Simulation summary

Calculations on the reaction O-Nb(OEt)4* + H2O → O-Nb(OH)(OEt)3* + EtOH (co-reactant's ligand exchange; following O-H* + Nb(OEt)5 → O-Nb(OEt)4* + EtOH; the grafted Nb is bonded to one O and one OH of the surface) on α-cristobalite SiO2(101) surface with 4.9 single silanol groups/nm² (1.63 nm² surface cell) with rev-vdW-DF2//r2SCAN+rVV10 (remark: not checked against measurements) yield an adsorption energy before reaction (negative if bound) of -0.82 eV, a reaction energy (from the separated reactants to the separated products) of 0.62 eV, a reaction energy (from the separated reactants to the separated products, at the best site found) of 0.12 eV, a reaction energy (from the separated reactants to the adsorbed products, before desorption) of -0.70 eV and a desorption energy of the gaseous product of 1.32 eV. With RPBE//r2SCAN+rVV10, we obtain for the reaction GaCH3(g) + H* → GaH(CH3)* (insertion in a surface bond) at a surface Ge atom next to Ge on H-covered Si(001)-2×1 (2.36 nm² cell) (remark: not checked against measurements) an adsorption energy before reaction (negative if bound) of -0.03 eV and a reaction energy (from the separated reactants to the product) of -0.85 eV. Calculations on the etch step (*Ge)2(*GeBr)GeBr + HF(g) → (*Ge)2(*GeBr)GeF + HBr(g) (HF replacing Br) on Ge(100)(2×1) with two Br atoms per dimer (one on each Ge) (1.28 nm² supercell) with RPBE//r2SCAN+rVV10 (remark: not checked against measurements) yield an adsorption energy before reaction (negative if bound) of 0.29 eV, a reaction energy (from the separated reactants to the separated products) of 0.27 eV, a reaction energy (from the separated reactants to the adsorbed products, before desorption) of 0.21 eV and a desorption energy of the gaseous product of 0.06 eV. Calculations on the reaction Ga(CH3)3(g) + H* → Ga(CH3)2* + CH4(g) (exchange with a surface group; the two bonds swap partners) at a surface Si atom on H/Si(111) (surface cell area 1.15 nm²) with r2SCAN+rVV10 (remark: not checked against measurements) yield an adsorption energy before reaction (negative if bound) of -0.37 eV, a reaction energy (from the separated reactants to the separated products) of -0.92 eV, a reaction energy (from the separated reactants to the adsorbed products, before desorption) of -1.06 eV and a desorption energy of the gaseous product of 0.15 eV. Calculations on the ligand transfer F* + Al(CH3)3 → CH3* + AlF(CH3)2, which hands CH3 to a top Al atom (originally bonded to 2 O and 2 F; already with 1 CH3 in place of as many F) on fluorinated α-Al2O3(0001) with 10.2 F/nm² (surface unit cell of 1.37 nm²) with HSE06-D3(BJ)//r2SCAN+rVV10 (remark: not checked against measurements; the starting surface has a lower form) yield an adsorption energy before reaction (negative if bound) of -1.39 eV. Calculations on the reaction Co(CO)3(NO) → Co(CO)2(NO)* + CO (neutral ligand's displacement) on hydroxylated monoclinic HfO2(-111), with 2.3 terminal OH and 2.3 bridging OH per nm² (1.31 nm² cell) with HSE06-D3(BJ)//r2SCAN+rVV10 (remark: not checked against measurements; a more strongly bound state lies off this path; its electronic state is in doubt) yield an adsorption energy before reaction (negative if bound) of -0.78 eV. Calculations on the reaction N-H* + AlHMe2 → N-AlMe2* + H2 (first ligand exchange) on β-Si3N4(0001) with 6.0 NH2 and 6.0 NH per nm² (1.50 nm² cell) with HSE06-D3(BJ)//r2SCAN+rVV10 with a CCSD(T) cluster correction (remark: not checked against measurements) yield an adsorption energy before reaction (negative if bound) of -1.67 eV, a reaction energy (from the separated reactants to the separated products) of -1.19 eV, a reaction energy (from the separated reactants to the adsorbed products, before desorption) of -1.26 eV and a desorption energy of the gaseous product of 0.07 eV. Calculations on the reaction PH3(g) + Cl* → PH2* + HCl(g) (exchange with a surface group; the molecule's H atom bonds to the surface group's Cl atom, and the rest of the molecule stays on the surface) at a surface Ga atom at the trench's edge on otherwise clean GaAs(001)-β2(2×4) (a neighbouring As bears H, 2.55 nm² cell) with HSE06-D3(BJ)//r2SCAN+rVV10 (remark: not checked against measurements) yield an adsorption energy before reaction (negative if bound) of -1.10 eV, a reaction energy (from the separated reactants to the separated products) of 1.22 eV, a reaction energy (from the separated reactants to the separated products, at the best site found) of 0.56 eV, a reaction energy (from the separated reactants to the adsorbed products, before desorption) of 0.60 eV and a desorption energy of the gaseous product of 0.62 eV. Calculations on the ligand transfer F* + SnCl2 → Cl* + SnFCl, which hands Cl to a top Zn atom (originally bonded to 4 F and 1 O) on fluorinated wz-ZnO(10-10), 11.9 F nm⁻² (surface unit cell of 1.34 nm²) with HSE06-D3(BJ)//r2SCAN+rVV10 (remark: not checked against measurements; the surface is metastable, as it has a lower form) yield an adsorption energy before reaction (negative if bound) of -1.37 eV, a reaction energy (from the separated reactants to the separated products) of -0.36 eV, a reaction energy (from the separated reactants to the adsorbed products, before desorption) of -1.79 eV and a desorption energy of the gaseous product of 1.44 eV.